Calculated properties

Rb$_2$YScSe$_4$ [P2/m, No. 10], hafnium-for-scandium substitution (Hf$_\text{Sc}$), 1 out of 4; AK13 (remark: doubtful); net spin moment of the cell 1 μB
Hf$_2$RuPdBi$_2$ [I-42d, No. 122], (010)-oriented surface, 6.8 Å slab; PBEsol; mean distance to the nearest neighbour 2.665 Å; distance between the film's outermost nuclei 5.076 Å; shortest distance between two atoms 2.526 Å
CrP$_4$ [C2/c, No. 15], (001)-oriented surface, 7.9 Å slab; vdW-DF2 (remark: doubtful); work function 5.45 eV
NbMoCo$_4$ [P-3m1, No. 164], (10-10)-oriented surface, 4.0 Å slab; r2SCAN (remark: doubtful); largest spin moment on one atom 1.776 μB
CsYZnTe$_3$ [Cmcm, No. 63], bismuth-for-yttrium substitution (Bi$_\text{Y}$), 1 out of 6; HSE06 (remark: doubtful: it includes the strain energy of another functional's geometry); substitution energy 3.87 eV
TiTaWRu [P4mm, No. 99], (110)-oriented surface, 8.9 Å slab; r2SCAN+rVV10; surface energy 3.28 J/m2
ilmenite-type MgTiO$_3$, carbon-for-oxygen substitution (C$_\text{O}$), 1 out of 24; HSE06; calculated widest gap near the Fermi level 2.171 eV; calculated gap between filled and empty levels 2.171 eV; net spin moment of the cell 2 μB; largest spin moment on one atom 1.071 μB [lab value: undoped MgTiO3 (R-3): band gap 3.7 eV (298 K)]
Mn$_2$CoNi [I-4m2, No. 119]; HSE06; calculated band gap 0.00 eV